First-principles data

| formula | space group | theory | result |
|---|---|---|---|
| (NO)(CO2)(BF4) | P-1 | HSE06 | computed direct gap Eg^dir 4.06 eV |
| GeSiHI | P3m1 | HSE06 | computed direct gap Eg^dir 1.44 eV |
| LiLa3Ti2O9 | P21/c | HSE06 | computed direct gap Eg^dir 4.82 eV; computed SOC-corrected band gap 4.79 eV; calculated density 6.03 g cm⁻³; energy above the convex hull of competing phases 12 meV/atom |
| PF3 | Pnma | HSE06+D3 | computed direct gap Eg^dir 7.24 eV; calculated density 1.96 g cm⁻³; energy above the convex hull of competing phases 35 meV/atom |